Computed values

DFT-r2SCAN predicts that ScMoO4 [Pbcn] has a shear modulus of elasticity of 84 GPa and a Young's modulus (Y) of 219 GPa. r²SCAN+rVV10 gives ZnBeSi2N4 [I-4] a proportion of the equilibrium crystal habit covered by {001} faces of 0.0 %. DFT-r2SCAN predicts that the (110) facet of Sm3Au3Sb4 [I-43d] (remark: may be polar) has an E_surf of 0.99 J m-2. Boltzmann equation in r²SCAN gives AgSbSe [Pnma] (temperature: 300) an average κL at room temperature (BTE, r2SCAN) of 0.82 W/(m·K), a minimum principal component of κph(300 K) from the BTE at the r²SCAN level of 0.61 W/(m·K), a max/min LTC anisotropy at room temperature (DFT-r2SCAN + BTE) of 1.83, a mean phonon Γ/ω at room temperature (r2SCAN BTE) of 5.81 % and a coherence fraction κC/(κP + κC) at room temperature from r2SCAN BTE calculations of 11.07 %. DFT-HSE06 predicts that Sr2CeO4 [Pbam] has a calculated smallest direct gap of 4.38 eV, a calculated energy gap including spin-orbit interaction of 4.15 eV, a ρ_calc of 5.55 g/cm^3 and an energy relative to the most stable decomposition products of -36 meV/atom. DFT-r2SCAN gives Ba24NiHf5O36 [P-3] a ρ_calc of 6.72 g/cm^3, an energy relative to the most stable decomposition products of 58 meV/atom and an E_coh of 5.83 eV per atom. r²SCAN+rVV10 predicts that Cs2Sr3Cl8 [C2/m] has a K0 of 15 GPa. DFT-HSE06 gives Be2Sn2SbP3 [C2] a calculated smallest direct gap of 1.14 eV and a calculated energy gap including spin-orbit interaction of 0.93 eV. r²SCAN+rVV10 predicts that Ba4Ge2O [P21/m] has an atomic volume of 33.8 Å3/atom. r²SCAN+rVV10 predicts that the (101) facet of Be2Ge2AsP3 [C2] has an E_surf of 1.28 J m-2. DFT-r2SCAN predicts that Mn3Co3Ga2 [Pmmm] has a ρ_calc of 7.84 g/cm^3, an energy relative to the most stable decomposition products of 42 meV/atom, an E_coh of 3.90 eV per atom and a density of states at the Fermi level of 0.55 per eV per atom. BEEF-vdW, on RPBE's structures gives the (111) facet of Sc2Co21B6 [Fm-3m] an O adsorption energy (BEEF-vdW) of -0.75 eV. the study of doping limits (r²SCAN+rVV10, against HSE06's band edges) gives BaSi2O2N2 [Pbcn] an upper limit of the Fermi level under n-type doping, measured down from the CBM of 0.29 eV and a p-type doping limit above the VBM of 1.20 eV. DFT-r2SCAN predicts that NbMoN2 [Pmmn] has a ρ_calc of 8.71 g/cm^3, an energy relative to the most stable decomposition products of 156 meV/atom, an E_coh of 6.20 eV per atom and a density of states at the Fermi level of 0.43 per eV per atom. DFT-r2SCAN predicts that Zn3GaO4 [I-42m] has a total magnetic moment per atom of 0.00 μB/atom. DFT-r2SCAN gives the (111) surface of LaPt2Si2 [P4/nmm] an E_surf of 1.33 J m-2.